Simulation summary

r²SCAN+rVV10 gives BiGaCl4 (C2/c, no. 15) an average QTAIM atomic volume of Ga of 24.5 Å3, an average QTAIM atomic volume of Bi of 20.4 Å3 and an average QTAIM atomic volume of Cl of 34.0 Å3.